Simulation summary

[PBE] LaPdCd4 (Cmcm): formation energy = -0.4 eV per atom